{"formula": "α-Al₂O₃", "case": "(La_Al + C_O) complex, lowest-energy configuration for each charge state", "xc": "HSE06", "remark": "the supercell may bias an open shell's anisotropy; not checked against measurements", "change in formation energy per unit tensile biaxial strain in the (001) plane for charge state -1 with the Fermi level at the valence band maximum [meV/%]": -863, "rate of change of the formation energy with uniaxial-stress tensile strain along [100], q = -1, Fermi energy at the valence band edge, lowest value over orientations [meV/%]": -327, "max ∂E_form/∂ε for [100] uniaxial stress, tension positive, maximum taken over orientations, charge state q = -1, εF = VBM [meV/%]": -282}
{"formula": "SiICH₃* → SiCH₃* + I* step on ZrSi₂(021) with Si termination and axes c < a < b", "xc": "rev-vdW-DF2", "remark": "this method missed its lab check", "activation barrier relative to the adsorbed reactant [eV]": 0.10}